Relaxed structures from a DFT study of Si on Ga's site in GaAlSb2 (P-4m2)

They can include metastable forms and reference structures, such as a clean host or a free molecule. Learned potentials proposed many of the starting structures, and made any amorphous part.

A periodic cell (Al12Ga11Sb24Si, charge +1), relaxed in r2SCAN+rVV10:
48
Lattice="-4.3383 -8.6766 -6.1288 4.3383 -8.6766 6.1288 -8.6766 4.3383 6.1288" pbc="T T T"
Al -6.529 -6.532 -3.068
Sb -2.176 -12.996 -1.536
Sb -6.508 -8.678 -1.516
Sb -2.178 -8.681 -1.504
Sb -6.521 -4.351 -1.549
Sb -2.193 -4.36 -1.547
Ga -4.34 -13.004 -0.004
Ga -4.349 -8.689 0.024
Ga -8.673 -4.351 0.021
Ga -4.358 -4.355 -0.008
Sb -0.007 -15.21 1.489
Sb -4.343 -10.862 1.542
Sb 0.008 -10.848 1.533
Sb -8.666 -6.519 1.523
Sb -4.335 -6.511 1.521
Sb 0.01 -6.505 1.53
Sb -8.664 -2.169 1.51
Sb -4.344 -2.189 1.514
Sb -0.006 -2.143 1.488
Al -6.53 -10.827 3.065
Al -2.166 -10.846 3.069
Al -10.83 -6.48 3.058
Al -6.499 -6.499 3.065
Al -2.164 -6.501 3.062
Al -10.829 -2.206 3.054
Al -6.506 -2.177 3.065
Al -2.188 -2.147 3.061
Sb -6.536 -13.012 4.623
Sb -6.485 -8.668 4.597
Sb -2.14 -8.671 4.593
Sb 2.186 -8.67 4.625
Sb -6.506 -4.338 4.601
Sb -2.152 -4.328 4.583
Sb -6.508 -0.006 4.593
Ga -8.662 -8.663 6.095
Ga -4.315 -8.676 6.122
Ga -8.668 -4.338 6.131
Ga -4.329 -4.332 6.108
Ga -8.685 -0.013 6.094
Ga -4.345 0.002 6.123
Ga -0.006 -8.674 6.173
Sb -4.335 -6.501 7.628
Sb -4.336 -2.17 7.632
Sb -0.018 -6.485 7.658
Al -6.484 -6.522 9.193
Al -2.198 -6.518 9.196
Al -6.482 -2.146 9.192
Si -4.342 -4.335 12.25

A periodic cell (Al12Ga11Sb24Si, charge -1), relaxed in r2SCAN+rVV10:
48
Lattice="-4.3383 -8.6766 -6.1288 4.3383 -8.6766 6.1288 -8.6766 4.3383 6.1288" pbc="T T T"
Al -2.223 -10.846 -3.094
Al -6.531 -6.537 -3.085
Al -2.223 -6.51 -3.1
Sb -2.19 -13.028 -1.562
Sb -6.429 -4.344 -1.584
Sb -2.16 -4.32 -1.575
Sb -6.525 -8.685 -1.515
Sb -2.222 -8.683 -1.532
Ga -8.607 -4.327 -0.085
Ga -4.359 -8.69 0.033
Ga -0.044 -8.669 -0.013
Ga -4.295 -4.331 -0.017
Si -11.662 -4.356 1.008
Sb -0.038 -15.178 1.473
Sb -4.379 -10.874 1.535
Sb -0.005 -10.843 1.5
Sb -8.706 -6.49 1.487
Sb -4.366 -6.496 1.514
Sb -0.016 -6.501 1.518
Sb -8.705 -2.163 1.486
Sb -4.363 -2.152 1.486
Sb -0.049 -2.207 1.495
Al -2.177 -10.837 3.035
Al -6.544 -6.489 3.048
Al -6.531 -2.167 3.028
Al -6.557 -10.834 3.075
Al 2.123 -10.732 3.124
Al 2.117 -6.612 3.135
Al -2.194 -6.508 3.05
Al -2.209 -2.161 3.057
Sb -6.516 -13.005 4.617
Sb -6.507 -8.657 4.59
Sb -2.164 -8.676 4.585
Sb -6.535 -4.321 4.588
Sb -2.188 -4.339 4.592
Sb -6.517 -0.009 4.583
Sb 2.386 -8.673 4.761
Ga 0.076 -8.677 6.031
Ga -8.702 -8.661 6.083
Ga -4.329 -8.652 6.128
Ga -0.007 -4.358 6.122
Ga -4.357 -4.33 6.131
Ga -8.694 -0.023 6.09
Ga -4.363 -0.009 6.137
Sb -0.04 -6.534 7.641
Sb -4.387 -6.492 7.663
Sb -4.395 -2.169 7.668
Al -2.205 -6.505 9.196

A periodic cell (Al12Ga11Sb24Si, charge -3), relaxed in r2SCAN+rVV10 with forces of up to 0.14 eV/Å left:
48
Lattice="-4.3383 -8.6766 -6.1288 4.3383 -8.6766 6.1288 -8.6766 4.3383 6.1288" pbc="T T T"
Al -2.235 -6.46 -3.157
Al -2.25 -10.918 -3.105
Al -6.531 -6.513 -3.056
Sb -2.28 -8.68 -1.661
Sb -6.469 -4.329 -1.557
Sb -2.109 -4.335 -1.597
Sb -2.126 -13.032 -1.523
Sb -6.503 -8.695 -1.539
Ga -8.717 -4.304 -0.101
Ga -4.302 -13.026 0.024
Ga -8.666 -8.681 -0.005
Ga -4.339 -8.703 0.011
Ga -0.16 -8.657 -0.033
Ga -4.267 -4.336 -0.041
Si -11.732 -4.362 1.372
Sb -0.095 -15.202 1.466
Sb -0.001 -10.835 1.462
Sb -8.734 -6.492 1.476
Sb -4.373 -6.5 1.505
Sb 0 -6.493 1.488
Sb -4.361 -2.162 1.482
Sb -0.079 -2.23 1.473
Sb -8.709 -2.122 1.469
Sb -4.378 -10.846 1.558
Al -2.148 -10.847 3.025
Al -6.567 -6.476 3.03
Al -2.172 -6.485 3.022
Al -6.54 -2.173 3.015
Al -6.547 -10.904 3.099
Al 2.128 -10.753 3.102
Al 2.126 -6.594 3.14
Al -2.198 -2.192 3.059
Sb -6.473 -8.658 4.53
Sb -2.101 -8.661 4.55
Sb -6.474 0.001 4.537
Sb -6.579 -4.321 4.596
Sb -2.181 -4.348 4.616
Sb -6.711 -13 4.743
Sb 2.416 -8.684 4.741
Ga 0.114 -8.661 6.038
Ga -8.593 -8.661 6.119
Ga -4.283 -8.648 6.077
Ga -4.381 -4.34 6.138
Ga -8.62 -0.045 6.075
Sb -4.371 -6.516 7.657
Sb -0.038 -6.539 7.663
Sb -4.386 -2.164 7.664
Al -2.195 -6.43 9.225

A periodic cell (Al12Ga11Sb24Si, charge -2, atomic moments summing to 0.4 μB), relaxed in r2SCAN+rVV10 with forces of up to 0.16 eV/Å left:
48
Lattice="-4.3383 -8.6766 -6.1288 4.3383 -8.6766 6.1288 -8.6766 4.3383 6.1288" pbc="T T T"
Al -2.246 -10.874 -3.1
Al -6.526 -6.53 -3.075
Al -2.241 -6.498 -3.125
Sb -2.241 -8.684 -1.578
Sb -6.437 -4.337 -1.58
Sb -2.129 -4.335 -1.584
Sb -2.158 -13.031 -1.549
Sb -6.516 -8.688 -1.521
Ga -8.649 -4.307 -0.105
Ga -4.318 -13.031 0.011
Ga -4.351 -8.694 0.026
Ga -0.085 -8.672 -0.024
Ga -4.275 -4.333 -0.031
Si -11.66 -4.358 1.162
Sb -0.067 -15.208 1.458
Sb -4.38 -10.859 1.547
Sb -0.003 -10.84 1.484
Sb -8.731 -6.478 1.477
Sb -4.37 -6.496 1.511
Sb -0.016 -6.513 1.503
Sb -4.363 -2.155 1.482
Sb -0.065 -2.201 1.475
Sb -8.715 -2.145 1.482
Al -2.164 -10.835 3.031
Al -6.562 -6.485 3.033
Al -2.186 -6.501 3.042
Al -6.538 -2.165 3.019
Al -6.555 -10.856 3.088
Al 2.126 -10.747 3.116
Al 2.119 -6.61 3.135
Al -2.202 -2.167 3.055
Sb -6.499 -8.652 4.568
Sb -2.142 -8.67 4.581
Sb -6.552 -4.322 4.583
Sb -2.178 -4.338 4.6
Sb -6.504 -0.007 4.567
Sb -6.606 -13.002 4.672
Sb 2.404 -8.682 4.752
Ga 0.096 -8.665 6.037
Ga -8.659 -8.668 6.111
Ga -4.317 -8.649 6.113
Ga -4.363 -4.331 6.129
Ga -8.66 -0.036 6.102
Ga -4.35 -0.001 6.133
Sb -4.382 -6.499 7.659
Sb -0.04 -6.536 7.656
Sb -4.391 -2.165 7.664
Al -2.204 -6.479 9.211

A periodic cell (Al12Ga11Sb24Si, atomic moments summing to 0.4 μB), relaxed in r2SCAN+rVV10:
48
Lattice="-4.3383 -8.6766 -6.1288 4.3383 -8.6766 6.1288 -8.6766 4.3383 6.1288" pbc="T T T"
Al -2.189 -10.836 -3.083
Al -6.52 -6.497 -3.072
Al -2.188 -6.504 -3.081
Sb -2.175 -12.991 -1.525
Sb -6.494 -8.669 -1.541
Sb -2.159 -8.671 -1.542
Sb -6.52 -4.342 -1.525
Sb -2.182 -4.346 -1.53
Ga -4.34 -13.003 0.01
Ga -4.323 -8.681 -0.002
Ga -0.013 -4.385 -0.006
Ga -8.683 -4.339 0.02
Ga -4.349 -4.344 0.003
Si -12.969 -4.322 0.052
Sb -0.023 -15.116 1.482
Sb -4.344 -10.845 1.535
Sb 0.016 -10.816 1.533
Sb -8.685 -6.518 1.516
Sb -4.338 -6.51 1.515
Sb 0.018 -6.523 1.537
Sb -8.689 -2.154 1.513
Sb -4.348 -2.179 1.52
Sb -0.026 -2.212 1.475
Al -6.532 -10.831 3.058
Al -2.162 -10.849 3.066
Al -6.508 -6.499 3.056
Al -2.165 -6.497 3.061
Al -6.52 -2.172 3.061
Al -2.179 -2.166 3.057
Sb -6.522 -13.011 4.59
Sb -6.507 -8.665 4.592
Sb -2.135 -8.672 4.593
Sb 2.237 -8.665 4.64
Sb -6.498 -4.336 4.595
Sb -2.158 -4.328 4.596
Sb -6.524 -0.005 4.596
Ga -4.323 -8.678 6.103
Ga -8.678 -8.612 6.117
Ga -8.658 -4.328 6.134
Ga -4.324 -4.336 6.123
Ga -4.339 0.01 6.101
Ga 0.028 -8.674 6.156
Sb -4.347 -6.518 7.627
Sb -4.341 -2.153 7.622
Sb -0.021 -6.492 7.66
Al -6.482 -6.506 9.209
Al -2.202 -6.515 9.192
Al -6.475 -2.151 9.208

A periodic cell (Al24Ga23Sb48Si, atomic moments summing to 0.5 μB), relaxed in r2SCAN+rVV10:
96
Lattice="8.6766 0 -12.2576 4.3383 13.0149 -6.1288 8.6766 4.3383 12.2576" pbc="T T T"
Sb 10.849 8.693 -13.784
Sb 10.836 13.019 -13.761
Sb 15.183 13.023 -13.761
Ga 8.674 8.668 -12.253
Ga 13.01 8.676 -12.257
Ga 13.01 13.014 -12.247
Sb 8.673 2.154 -10.74
Sb 8.678 6.489 -10.726
Sb 13.012 6.513 -10.73
Sb 8.67 10.848 -10.715
Sb 13.009 10.847 -10.728
Sb 17.359 15.198 -10.715
Al 10.861 2.149 -9.196
Al 10.845 6.501 -9.189
Al 10.842 10.839 -9.187
Al 15.181 10.841 -9.192
Al 15.187 15.181 -9.187
Sb 6.514 4.33 -7.66
Sb 10.839 4.328 -7.657
Sb 6.516 8.672 -7.654
Sb 10.833 13.016 -7.65
Sb 15.176 13.014 -7.65
Sb 10.846 8.673 -7.645
Sb 15.182 8.677 -7.647
Sb 6.495 13.024 -7.632
Ga 4.337 4.335 -6.129
Ga 8.676 4.335 -6.13
Ga 13.016 4.332 -6.13
Ga 8.68 8.669 -6.129
Ga 13.017 8.668 -6.12
Si 4.339 13.007 -6.126
Ga 8.682 13.017 -6.106
Ga 13.007 13.008 -6.128
Ga 17.343 13.007 -6.134
Sb 4.333 2.173 -4.586
Sb 8.677 2.176 -4.597
Sb 4.341 6.526 -4.603
Sb 8.68 6.508 -4.6
Sb 13.022 6.502 -4.59
Sb 8.68 10.844 -4.602
Sb 13.014 10.847 -4.599
Sb 4.334 10.865 -4.602
Sb 17.349 10.851 -4.602
Sb 13.016 15.188 -4.607
Sb 17.346 15.18 -4.605
Al 6.505 2.168 -3.06
Al 6.508 6.512 -3.066
Al 10.852 6.508 -3.061
Al 15.201 6.52 -3.067
Al 10.851 10.846 -3.06
Al 6.521 10.866 -3.06
Al 15.18 10.853 -3.066
Al 19.522 10.859 -3.072
Al 15.175 15.184 -3.063
Al 19.502 15.202 -3.06
Sb 6.511 4.345 -1.528
Sb 10.854 4.342 -1.522
Sb 15.191 4.348 -1.496
Sb 2.18 4.352 -1.531
Sb 6.492 8.69 -1.531
Sb 10.841 8.68 -1.52
Sb 15.176 8.684 -1.525
Sb 10.844 13.021 -1.522
Sb 15.181 13.021 -1.519
Ga 4.347 4.346 -0.008
Ga 8.68 4.339 -0.002
Ga 13.004 4.341 0.026
Ga 8.668 8.676 -0.008
Ga 13.009 8.683 -0.004
Ga 17.356 8.675 -0.03
Ga 8.686 13.016 0.014
Ga 13.012 13.011 -0.005
Ga 17.34 17.349 0.014
Sb 4.346 2.185 1.524
Sb 8.672 6.515 1.524
Sb 13.006 6.522 1.527
Sb 8.671 10.845 1.528
Sb 13.011 10.852 1.525
Sb 13.012 15.191 1.518
Al 6.516 2.17 3.065
Al 6.508 6.509 3.062
Al 10.834 6.51 3.065
Al 15.167 6.488 3.066
Al 10.84 10.841 3.059
Al 15.182 10.835 3.059
Al 10.859 15.175 3.068
Al 15.169 15.17 3.064
Sb 6.506 4.344 4.605
Sb 10.846 4.343 4.604
Sb 10.844 8.681 4.606
Sb 10.835 13.014 4.606
Ga 8.677 4.337 6.116
Ga 8.677 8.683 6.121
Ga 13.015 13.009 6.102
Sb 8.679 6.511 7.642
Al 10.833 6.523 9.189

A periodic cell (Al24Ga23Sb48Si, charge +1), relaxed in r2SCAN+rVV10:
96
Lattice="8.6766 0 -12.2576 4.3383 13.0149 -6.1288 8.6766 4.3383 12.2576" pbc="T T T"
Sb 10.851 8.69 -13.791
Sb 10.84 13.017 -13.761
Sb 15.189 13.019 -13.757
Si 8.675 0.001 -12.256
Ga 13.014 8.678 -12.261
Ga 13.012 13.012 -12.241
Sb 8.669 2.147 -10.757
Sb 8.678 6.493 -10.738
Sb 13.012 6.511 -10.737
Sb 8.665 10.843 -10.722
Sb 13.01 10.839 -10.73
Sb 17.36 15.195 -10.721
Al 10.862 2.144 -9.198
Al 10.846 6.502 -9.195
Al 10.841 10.84 -9.188
Al 15.179 10.843 -9.189
Al 15.183 15.183 -9.189
Sb 6.512 4.326 -7.66
Sb 10.836 4.323 -7.667
Sb 6.513 8.664 -7.656
Sb 15.181 8.673 -7.651
Sb 10.823 13.012 -7.652
Sb 15.167 13.014 -7.652
Sb 10.852 8.669 -7.65
Sb 6.476 13.015 -7.637
Ga 8.677 4.333 -6.131
Ga 13.013 4.33 -6.14
Ga 8.682 8.667 -6.131
Ga 13.02 8.669 -6.118
Ga 8.671 13.013 -6.099
Ga 12.998 13.011 -6.127
Ga 17.334 13.007 -6.13
Sb 4.328 2.166 -4.593
Sb 8.674 2.171 -4.601
Sb 4.34 6.52 -4.612
Sb 8.677 6.502 -4.606
Sb 13.024 6.489 -4.6
Sb 8.684 10.834 -4.605
Sb 13.011 10.843 -4.605
Sb 17.351 10.845 -4.606
Sb 4.333 10.871 -4.625
Sb 13.015 15.183 -4.611
Sb 17.339 15.172 -4.604
Al 6.502 2.168 -3.062
Al 6.507 6.51 -3.069
Al 10.85 6.505 -3.066
Al 15.204 6.524 -3.067
Al 10.85 10.847 -3.057
Al 6.525 10.874 -3.063
Al 15.182 10.855 -3.069
Al 19.522 10.861 -3.075
Al 10.854 15.185 -3.063
Al 15.173 15.185 -3.058
Al 19.498 15.209 -3.062
Sb 6.517 4.34 -1.529
Sb 10.863 4.338 -1.522
Sb 15.206 4.34 -1.498
Sb 2.182 4.355 -1.532
Sb 6.495 8.688 -1.542
Sb 10.842 8.673 -1.527
Sb 15.174 8.686 -1.528
Sb 10.846 13.018 -1.522
Sb 15.185 13.016 -1.522
Ga 4.351 4.348 -0.006
Ga 8.686 4.341 0.002
Ga 13.009 4.339 0.037
Ga 8.669 8.684 -0.014
Ga 13.007 8.682 -0.002
Ga 17.356 8.683 -0.037
Ga 8.691 13.016 0.019
Ga 13.016 13.004 -0.007
Ga 17.353 13.013 -0.003
Sb 4.348 2.18 1.52
Sb 8.673 6.516 1.514
Sb 13 6.518 1.527
Sb 8.669 10.841 1.525
Sb 13.013 10.845 1.524
Sb 13.01 15.179 1.506
Al 6.507 6.511 3.059
Al 10.831 6.513 3.068
Al 15.159 6.486 3.066
Al 10.842 10.837 3.058
Al 15.182 10.834 3.057
Al 10.865 15.168 3.066
Al 15.157 15.162 3.062
Sb 6.505 4.341 4.599
Sb 10.845 4.342 4.604
Sb 10.846 8.678 4.607
Sb 10.825 13.005 4.601
Ga 8.674 4.337 6.117
Ga 13.002 4.337 6.141
Ga 8.676 8.685 6.12
Ga 13.013 8.674 6.127
Ga 13.006 13.011 6.093
Sb 8.674 6.509 7.635
Al 10.821 6.53 9.191

A periodic cell (Al24Ga23Sb48Si, charge -1), relaxed in r2SCAN+rVV10:
96
Lattice="8.6766 0 -12.2576 4.3383 13.0149 -6.1288 8.6766 4.3383 12.2576" pbc="T T T"
Sb 10.844 8.69 -13.787
Sb 10.847 13.014 -13.769
Sb 15.188 13.013 -13.766
Ga 13.039 8.672 -12.285
Ga 8.676 8.674 -12.247
Ga 8.674 13.009 -12.249
Ga 13.025 13.011 -12.248
Sb 8.633 2.184 -10.758
Sb 8.677 6.488 -10.739
Sb 13.017 6.514 -10.741
Sb 8.659 10.847 -10.713
Sb 13.025 10.829 -10.744
Sb 17.365 15.193 -10.725
Al 10.82 2.141 -9.228
Al 10.849 6.498 -9.194
Al 10.858 10.834 -9.207
Al 15.191 10.842 -9.191
Sb 6.507 4.322 -7.658
Sb 10.874 4.323 -7.671
Sb 6.523 8.662 -7.656
Sb 10.849 8.673 -7.658
Sb 10.933 13.014 -7.693
Sb 15.219 13.021 -7.66
Sb 15.189 8.673 -7.648
Sb 6.503 13.012 -7.618
Ga 8.701 4.341 -6.158
Ga 8.756 13.014 -6.207
Ga 4.34 4.33 -6.115
Ga 13.011 4.346 -6.117
Ga 8.689 8.681 -6.121
Ga 13.017 8.668 -6.124
Ga 13.06 13.017 -6.137
Ga 17.385 13.024 -6.13
Si 5.673 13.012 -5.119
Sb 4.318 2.156 -4.582
Sb 8.678 2.181 -4.622
Sb 4.339 6.52 -4.612
Sb 8.672 6.502 -4.617
Sb 13.024 6.508 -4.594
Sb 4.296 10.826 -4.629
Sb 13.013 10.85 -4.613
Sb 17.348 10.85 -4.608
Sb 8.68 10.866 -4.625
Sb 13.011 15.184 -4.608
Sb 17.337 15.217 -4.642
Al 6.516 2.177 -3.078
Al 10.846 2.179 -3.075
Al 6.509 6.515 -3.064
Al 10.841 6.503 -3.075
Al 10.841 10.843 -3.067
Al 15.177 10.844 -3.064
Al 6.484 10.872 -3.099
Al 19.519 10.857 -3.071
Al 15.188 15.186 -3.074
Al 19.485 15.202 -3.076
Al 15.152 6.378 -2.995
Sb 15.169 8.648 -1.567
Sb 6.509 4.34 -1.528
Sb 10.857 4.34 -1.527
Sb 2.179 4.352 -1.526
Sb 6.538 8.69 -1.537
Sb 10.853 8.671 -1.524
Sb 10.841 13.015 -1.521
Sb 15.182 13.018 -1.521
Sb 15.444 4.342 -1.337
Ga 13.114 4.338 -0.123
Ga 17.334 8.681 -0.05
Ga 4.347 4.332 0.009
Ga 8.689 4.337 -0.01
Ga 8.684 8.66 0.002
Ga 13.029 8.667 0
Ga 8.675 13.019 0.021
Ga 13.009 13.026 0.01
Sb 4.34 2.147 1.503
Sb 8.68 6.497 1.531
Sb 12.997 6.472 1.489
Sb 8.682 10.832 1.523
Sb 13.009 10.843 1.519
Sb 12.975 15.186 1.546
Al 6.498 2.172 3.062
Al 6.507 6.502 3.067
Al 10.855 6.503 3.063
Al 15.146 6.488 3.052
Al 10.845 10.848 3.071
Al 15.179 10.833 3.057
Al 15.15 15.179 3.081
Al 10.817 15.323 3.132
Sb 6.51 4.337 4.616
Sb 10.846 4.336 4.61
Sb 10.848 8.672 4.612
Sb 10.842 13.05 4.56
Ga 8.682 4.337 6.147
Ga 8.678 8.665 6.144
Ga 13.003 13.006 6.079
Sb 8.634 6.503 7.677
Al 10.808 6.51 9.212

A periodic cell (Al12Ga11Sb24Si, charge +1), relaxed in HSE06:
48
Lattice="-4.3383 -8.6766 -6.1288 4.3383 -8.6766 6.1288 -8.6766 4.3383 6.1288" pbc="T T T"
Al -6.527 -6.532 -3.067
Sb -6.519 -4.35 -1.555
Sb -2.197 -4.362 -1.554
Sb -2.179 -12.998 -1.543
Sb -6.511 -8.68 -1.523
Sb -2.176 -8.68 -1.51
Ga -4.341 -13.006 0.001
Ga -4.351 -8.687 0.021
Ga -4.359 -4.357 -0.004
Ga -8.675 -4.349 0.019
Sb -0.007 -15.208 1.492
Sb -4.344 -10.859 1.545
Sb 0.01 -10.85 1.542
Sb -8.667 -6.517 1.526
Sb -4.332 -6.514 1.53
Sb 0.009 -6.502 1.534
Sb -8.661 -2.171 1.518
Sb -4.345 -2.186 1.518
Sb -0.004 -2.145 1.496
Al -6.528 -10.827 3.067
Al -2.166 -10.846 3.066
Al -10.828 -6.48 3.059
Al -6.499 -6.5 3.063
Al -2.162 -6.501 3.063
Al -10.829 -2.206 3.051
Al -6.504 -2.176 3.066
Al -2.188 -2.148 3.058
Sb -6.54 -13.014 4.616
Sb -6.483 -8.667 4.591
Sb -2.144 -8.673 4.587
Sb 2.188 -8.668 4.619
Sb -6.51 -4.34 4.594
Sb -2.151 -4.326 4.577
Sb -6.506 -0.005 4.587
Ga -8.664 -8.66 6.093
Ga -4.316 -8.678 6.126
Si 4.334 -8.675 6.125
Ga -8.668 -4.339 6.135
Ga -4.331 -4.329 6.106
Ga -8.687 -0.011 6.092
Ga -4.346 0 6.127
Ga -0.007 -8.672 6.171
Sb -4.335 -6.498 7.632
Sb -4.333 -2.172 7.641
Sb -0.015 -6.488 7.666
Al -6.481 -6.522 9.194
Al -2.198 -6.519 9.193
Al -6.482 -2.146 9.189

A periodic cell (Al12Ga11Sb24Si, net moment 1 μB), relaxed in HSE06:
48
Lattice="-4.3383 -8.6766 -6.1288 4.3383 -8.6766 6.1288 -8.6766 4.3383 6.1288" pbc="T T T"
Al -2.186 -10.836 -3.082
Al -6.518 -6.497 -3.07
Al -2.188 -6.505 -3.083
Sb -2.178 -12.993 -1.532
Sb -6.497 -8.671 -1.548
Sb -2.158 -8.67 -1.548
Sb -6.519 -4.34 -1.531
Sb -2.185 -4.348 -1.537
Ga -4.34 -13.005 0.014
Ga -4.325 -8.679 -0.004
Ga -0.015 -4.382 -0.008
Ga -8.685 -4.336 0.018
Ga -4.349 -4.345 0.007
Si -12.97 -4.324 0.056
Sb -0.024 -15.113 1.485
Sb -4.345 -10.842 1.539
Sb 0.019 -10.818 1.542
Sb -8.686 -6.516 1.519
Sb -4.335 -6.513 1.523
Sb 0.017 -6.52 1.54
Sb -8.686 -2.157 1.521
Sb -4.348 -2.176 1.523
Sb -0.023 -2.214 1.483
Al -6.53 -10.83 3.06
Al -2.163 -10.85 3.063
Al -6.509 -6.5 3.054
Al -2.163 -6.497 3.062
Al -6.517 -2.172 3.062
Al -2.179 -2.167 3.055
Sb -6.525 -13.013 4.584
Sb -6.506 -8.664 4.587
Sb -2.139 -8.674 4.587
Sb 2.239 -8.664 4.634
Sb -6.501 -4.338 4.588
Sb -2.156 -4.327 4.591
Sb -6.522 -0.004 4.59
Ga -4.324 -8.68 6.107
Ga -8.679 -8.61 6.115
Ga -8.659 -4.33 6.138
Ga -4.326 -4.333 6.121
Ga -4.34 0.008 6.105
Ga 0.026 -8.671 6.154
Sb -4.348 -6.515 7.631
Sb -4.338 -2.155 7.631
Sb -0.018 -6.495 7.668
Al -6.479 -6.506 9.21
Al -2.202 -6.516 9.189
Al -6.475 -2.151 9.205

A periodic cell (Al12Ga11Sb24Si, charge -1), relaxed in HSE06:
48
Lattice="-4.3383 -8.6766 -6.1288 4.3383 -8.6766 6.1288 -8.6766 4.3383 6.1288" pbc="T T T"
Al -2.225 -10.852 -3.092
Al -6.532 -6.536 -3.095
Al -2.225 -6.505 -3.095
Sb -2.191 -13.044 -1.568
Sb -6.433 -4.349 -1.587
Sb -2.159 -4.303 -1.582
Sb -6.52 -8.682 -1.525
Sb -2.219 -8.684 -1.548
Ga -8.613 -4.326 -0.087
Ga -0.036 -13.014 -0.041
Ga -4.353 -8.693 0.027
Ga -0.047 -8.668 -0.012
Ga -4.295 -4.326 -0.019
Si -11.671 -4.354 0.999
Sb -0.034 -15.192 1.479
Sb -4.375 -10.873 1.545
Sb -0.002 -10.85 1.494
Sb -8.712 -6.481 1.496
Sb -4.366 -6.496 1.515
Sb -0.012 -6.494 1.514
Sb -8.713 -2.172 1.495
Sb -0.043 -2.193 1.494
Sb -4.359 -2.142 1.487
Al -2.168 -10.837 3.039
Al -6.544 -6.493 3.049
Al -2.188 -6.51 3.049
Al -6.531 -2.168 3.029
Al -6.562 -10.836 3.075
Al 2.115 -10.713 3.129
Al 2.111 -6.631 3.141
Al -2.202 -2.159 3.05
Sb -6.523 -13.003 4.621
Sb -6.52 -8.661 4.591
Sb -2.17 -8.675 4.593
Sb -6.534 -4.325 4.589
Sb -2.188 -4.338 4.587
Sb -6.514 -0.006 4.581
Sb 2.42 -8.674 4.774
Ga 0.092 -8.674 6.013
Ga -4.341 -8.658 6.132
Ga -0.005 -4.357 6.124
Ga -4.355 -4.332 6.136
Ga -8.697 -0.011 6.086
Ga -4.356 -0.002 6.14
Sb -0.042 -6.541 7.635
Sb -4.393 -6.497 7.674
Sb -4.405 -2.166 7.674
Al -2.204 -6.5 9.196

A periodic cell (Al12Ga11Sb24Si, charge -3), relaxed in HSE06:
48
Lattice="-4.3383 -8.6766 -6.1288 4.3383 -8.6766 6.1288 -8.6766 4.3383 6.1288" pbc="T T T"
Al -2.248 -10.919 -3.099
Al -6.527 -6.508 -3.07
Al -2.231 -6.458 -3.149
Sb -2.278 -8.682 -1.671
Sb -6.501 -8.688 -1.552
Sb -6.478 -4.333 -1.553
Sb -2.111 -4.316 -1.605
Sb -2.13 -13.048 -1.531
Ga -8.731 -4.305 -0.1
Ga -4.303 -13.024 0.019
Ga -8.661 -8.683 -0.002
Ga -4.337 -8.705 0.003
Ga -0.164 -8.661 -0.03
Ga -4.267 -4.332 -0.043
Si -11.751 -4.363 1.372
Sb -0.081 -15.204 1.472
Sb 0.003 -10.848 1.46
Sb -8.738 -6.491 1.483
Sb -4.371 -6.499 1.509
Sb 0.007 -6.487 1.485
Sb -4.352 -2.154 1.483
Sb -0.066 -2.228 1.476
Sb -8.712 -2.124 1.475
Sb -4.371 -10.845 1.563
Al -2.14 -10.85 3.028
Al -6.565 -6.482 3.033
Al -2.164 -6.487 3.02
Al -6.536 -2.169 3.016
Al -6.544 -10.91 3.097
Al 2.12 -10.732 3.108
Al 2.118 -6.614 3.148
Al -2.186 -2.189 3.053
Sb -6.48 -8.668 4.531
Sb -6.472 0.007 4.535
Sb -2.117 -8.663 4.552
Sb -6.58 -4.322 4.593
Sb -2.185 -4.347 4.611
Sb -6.726 -12.995 4.744
Sb 2.449 -8.684 4.759
Ga 0.123 -8.662 6.015
Ga -8.608 -8.671 6.111
Ga -4.296 -8.643 6.086
Ga -4.383 -4.341 6.14
Ga -8.63 -0.038 6.066
Sb -4.374 -6.512 7.675
Sb -0.035 -6.546 7.651
Sb -4.394 -2.167 7.676
Al -2.186 -6.421 9.227

A periodic cell (Al12Ga11Sb24Si, charge -2, net moment 1 μB), relaxed in HSE06:
48
Lattice="-4.3383 -8.6766 -6.1288 4.3383 -8.6766 6.1288 -8.6766 4.3383 6.1288" pbc="T T T"
Al -2.243 -10.876 -3.098
Al -6.527 -6.528 -3.085
Al -2.236 -6.497 -3.119
Sb -2.164 -13.043 -1.556
Sb -2.238 -8.687 -1.589
Sb -6.443 -4.342 -1.579
Sb -2.132 -4.318 -1.594
Sb -6.512 -8.683 -1.532
Ga -8.657 -4.316 -0.103
Ga -4.322 -13.029 0.007
Ga -4.347 -8.698 0.021
Ga -0.089 -8.67 -0.019
Ga -4.275 -4.326 -0.031
Si -11.685 -4.356 1.154
Sb -0.058 -15.208 1.468
Sb -0.001 -10.848 1.48
Sb -8.727 -6.482 1.489
Sb -4.372 -6.496 1.512
Sb -0.008 -6.5 1.501
Sb -8.72 -2.152 1.483
Sb -0.056 -2.196 1.479
Sb -4.356 -2.146 1.488
Sb -4.374 -10.86 1.556
Al -2.155 -10.837 3.035
Al -6.558 -6.488 3.041
Al -2.181 -6.503 3.037
Al -6.538 -2.166 3.019
Al -6.557 -10.86 3.087
Al 2.117 -10.727 3.122
Al 2.112 -6.625 3.144
Al -2.193 -2.166 3.051
Sb -6.505 -8.66 4.568
Sb -2.15 -8.669 4.58
Sb -6.552 -4.321 4.586
Sb -2.182 -4.341 4.593
Sb -6.498 -0.005 4.563
Sb -6.614 -12.998 4.675
Sb 2.431 -8.681 4.767
Ga 0.105 -8.668 6.017
Ga -8.67 -8.674 6.103
Ga -4.324 -8.648 6.117
Ga -4.364 -4.333 6.133
Ga -8.665 -0.026 6.09
Ga -4.344 -0.001 6.136
Sb -0.04 -6.544 7.646
Sb -4.384 -6.499 7.674
Sb -4.403 -2.165 7.673
Al -2.197 -6.472 9.213
